Computed values

With HSE, we obtain for interstitial hydrogen in amorphous InGaZnO$_4$ quenched at 270 K/ps (168-atom sample no. 8) (remark: a learned potential made the glass; the activation energy is too high, to judge by measurements) a long-range migration barrier from the deepest site (charge +1) of 1.21 eV.